* Hf4ON (space group P2_1/c): Meep, on r2SCAN ER of the wire-grid polarizer (WGP) at 248 nm 29.2 dB, transmission of the wire grid at 248 nm 44 %